DFT results

| crystal | case | functional | remark | quadrupole coupling constant C_Q of ¹¹⁵In [MHz] |
|---|---|---|---|---|
| a-InGaZnO4 at a low density of 5.53 g/cm³ | In atom (bonded to 5 O at 2.05 to 2.30 Å), pristine, quenched model 6 | r2SCAN with semicore states | such values missed their lab check, which had only other elements; a learned potential made the glass | 196 |